Q: What does PBEsol give for Fe₄Pt₃Pd (space group Pmmm)?
A: The N(E) within ~0.2 eV of E_F is 0.655 states/eV per atom, the spin polarization around the Fermi energy is -38.34 %, the G_H is 105.4 GPa, the Hill-averaged Young's modulus is 273.2 GPa, the largest local magnetic moment (spin contribution) is 2.948 Bohr magnetons and the Poisson's ratio (Voigt–Reuss–Hill average) is 0.296.

Q: What does PBEsol give for L12 Fe₃Pt (remark: doubtful: the cells may differ in a second way, such as a distortion that only some of them made, so their differences needn't come from the stated change)?
A: The N(E) within ~0.2 eV of E_F is 1.116 states/eV per atom.